Calculated properties

With DFT-HSE06, we obtain for Ba2Zn2SiPb [P-6m2] a lowest optical phonon at the zone centre (negative if imaginary) of 50.49 cm⁻¹. Calculations on Zr3Ru [Immm] with DFT-PBEsol yield a lowest optical phonon at the zone centre (negative if imaginary) of 117.2 cm⁻¹. Calculations on Co2HfSi2 [I4/mmm] (+1.2% shear strain between [100] and [001]) with MACE-MPA-0 (machine-learned potential) yield a lowest optical phonon at the zone centre (negative if imaginary) of 100.7 cm⁻¹. Calculations on Bi2Mg4O [I4/mmm] with DFT-PBEsol yield a lowest optical phonon at the zone centre (negative if imaginary) of 60.36 cm⁻¹.